AlF3, lattice F atom given an initial recoil energy, α-AlF3, 2-fold coordinated by Al, 176-atom supercell at 0 K, recoil along [-0.58 -0.37 0.94 1], 82° from the nearest bond direction, impact parameter 0.9 Å to the F atom 2.8 Å ahead, single trajectory at 18.8 eV recoil energy by r2SCAN (remark: not checked against measurements) => potential energy over the perfect crystal's (at the trajectory's highest frame) 13.01 eV
GaP (No. 216), lattice P atom given an initial recoil energy, single 14.3 eV recoil event, 4 Ga nearest neighbours, 144-atom supercell at 0 K, initial velocity ~3° from [-1-1-1] and 3° from the vector to one of those neighbours, aimed to miss the Ga atom 2.4 Å ahead by 0.1 Å by HSE06 on r2SCAN geometries (remark: not checked against measurements; the pseudopotentials are a few % off in the closest collision) => potential energy over the perfect crystal's (at the trajectory's highest frame) 12.06 eV
GaSb (F-43m), recoiling Sb atom, bonded to 4 Ga, 144-atom cell at 0 K, kicked along [-0.08 -1 -0.75], 33° from pointing at a bonded neighbour, on a line that passes 0.7 Å from the Sb atom 4.3 Å ahead, one trajectory after a recoil of 17.2 eV by RPBE on r2SCAN geometries (remark: not checked against measurements) => potential energy over the perfect crystal's (at the trajectory's highest frame) 11.63 eV
BN (No. 216), lattice B atom given an initial recoil energy, E_recoil = 74 eV, single run, T = 0 K, N = 184 atoms, CN = 4 (N), PKA direction [0.34 0.92 -1], 49° off the PKA→N bond vector, impact parameter b = 0.6 Å to B 2.5 Å ahead by r2SCAN molecular dynamics => potential energy over the perfect crystal's (at 2.17 fs) 6.65 eV, potential energy over the perfect crystal's (at 3.13 fs) 10.50 eV, potential energy over the perfect crystal's (at 4.45 fs) 17.32 eV, potential energy over the perfect crystal's (at 6.97 fs) 25.45 eV, potential energy over the perfect crystal's (at 10 fs) 27.84 eV, potential energy over the perfect crystal's (at 15.13 fs) 43.29 eV
WSe2, lattice W atom given an initial recoil energy, 2H, PKA with 6 Se neighbours, 150 atoms, T = 0 K, r2SCAN+rVV10 lattice, direction [-0.32 1 -0.68 -0.47], 16° from the closest bond vector, passing 0.7 Å from the Se atom 2.4 Å ahead, one run with E_PKA = 29.7 eV by PBEsol on r2SCAN geometries (remark: not checked against measurements) => potential energy over the perfect crystal's (at the trajectory's highest frame) 21.45 eV
HfO2, lattice O atom given an initial recoil energy, monoclinic baddeleyite lattice (a < b < c, β = 99°), single 24.8 eV recoil of an atom with 3-fold Hf coordination, simulation box of 192 atoms at 0 K, initial velocity roughly 3° from [001] and 69° from the vector to a bonded neighbor, along a line passing 1.0 Å from the O atom 2.6 Å in front by RPBE on r2SCAN geometries (remark: not checked against measurements; may be off, as a trajectory didn't conserve energy well) => potential energy over the perfect crystal's (at the trajectory's highest frame) 19.16 eV
GaN (No. 186), lattice N atom given an initial recoil energy, wurtzite, coordinated by 4 Ga, 192-atom supercell at 0 K, recoil direction about 3° from [11-20] and 38° from the direction to a bonded neighbor, impact parameter 0.2 Å with the N atom 3.2 Å ahead, single trajectory at a recoil energy of 15.7 eV by r2SCAN (remark: not checked against measurements) => potential energy over the perfect crystal's (at the trajectory's highest frame) 13.15 eV
InGaZnO4, lattice O atom given an initial recoil energy, layered Ga/Zn-ordered structure (b < a < c), PKA bonded to 2 Ga and 2 Zn, 182-atom supercell, 0 K, recoil about 3° off a bond axis, directed away from that neighbour, 62° from aiming at any bonded neighbour, 102° from the c axis, passing 1.0 Å from the O atom 4.2 Å ahead, one trajectory after a 15.7 eV recoil by PBEsol on r2SCAN geometries (remark: not checked against measurements; may be off, as a trajectory didn't conserve energy well; may depend on the k-points and the cell's size) => potential energy over the perfect crystal's (at the trajectory's highest frame) 10.14 eV
Sb2Te3, lattice Te atom given an initial recoil energy, tetradymite-type (R-3m), 3-fold Sb coordination of the PKA, 140 atoms, 0 K, r2SCAN+rVV10 lattice constants, PKA direction [0.09 0.91 -1 0.08] in four-index hexagonal notation, 16° from the nearest PKA→neighbour bond vector, passing 0.8 Å from the Sb atom 2.9 Å along its path, one run with E_PKA = 17.2 eV by r2SCAN molecular dynamics => potential energy over the perfect crystal's (at 880.59 fs) 5.06 eV
InP (No. 216), lattice P atom given an initial recoil energy, single 9.09 eV recoil event, 4 In nearest neighbours, 144-atom supercell at 0 K, initial velocity ~3° from [111] and 68° from the vector to one of those neighbours, aimed to miss the In atom 4.4 Å ahead by 2.2 Å by r2SCAN molecular dynamics => potential energy over the perfect crystal's (at 4.31 fs) 0.40 eV, potential energy over the perfect crystal's (at 5.84 fs) 0.65 eV, potential energy over the perfect crystal's (at 8.96 fs) 1.20 eV, potential energy over the perfect crystal's (at 12.2 fs) 1.72 eV, potential energy over the perfect crystal's (at 17.26 fs) 2.36 eV, potential energy over the perfect crystal's (at 26.29 fs) 3.54 eV
SiO2, lattice Si atom given an initial recoil energy, low-quartz structure, struck atom bound to 4 O, 0 K box of 180 atoms, launched with 35.7 eV of kinetic energy ca. 3° off the [11-20] direction and 56° off a direct hit on a bonded atom, Si lying 4.9 Å ahead at a lateral offset of 0.3 Å, one simulation by HSE06 on r2SCAN geometries (remark: not checked against measurements) => potential energy over the perfect crystal's (at the trajectory's highest frame) 29.26 eV
InGaAs2, lattice In atom given an initial recoil energy, CuAu-ordered ZB, knock-on atom with 4 As neighbours, 144-atom box at 0 K, near-[-1-1-1] recoil (≈3° off), 67° off the nearest bond, undeflected path passing 2.1 Å from the As atom 4.3 Å ahead, single 9.09 eV recoil run by PBEsol on r2SCAN geometries (remark: not checked against measurements; may be off, as a trajectory didn't conserve energy well) => potential energy over the perfect crystal's (at the trajectory's highest frame) 6.36 eV
MoS2, lattice S atom given an initial recoil energy, 2H, PKA with 3 Mo neighbours, 150 atoms, T = 0 K, r2SCAN+rVV10 lattice, direction [-1 0.04 0.96 0.42], 4° from the closest bond vector, passing 0.2 Å from the Mo atom 2.4 Å ahead, one run with E_PKA = 24.8 eV by RPBE on r2SCAN geometries (remark: not checked against measurements) => potential energy over the perfect crystal's (at the trajectory's highest frame) 19.24 eV
Si3N4, lattice Si atom given an initial recoil energy, β-Si3N4 type, single 106 eV recoil event from a site 4-fold coordinated by N, 182-atom simulation cell at 0 K, initial velocity tilted ≈3° from [0001] and 31° from head-on with a bonded atom, Si lying 2.9 Å along the initial line of flight and 0.1 Å off it by PBEsol on r2SCAN geometries (remark: not checked against measurements) => potential energy over the perfect crystal's (at the trajectory's highest frame) 70.63 eV
AlAs (No. 216), lattice Al atom given an initial recoil energy, E_recoil = 9.95 eV, single run, T = 0 K, N = 144 atoms, CN = 4 (As), PKA direction [0.34 0.92 -1], 49° off the PKA→As bond vector, impact parameter b = 1.0 Å to Al 3.9 Å ahead by r2SCAN molecular dynamics => potential energy over the perfect crystal's (at 407.08 fs) 6.93 eV, potential energy over the perfect crystal's (at 606.74 fs) 6.90 eV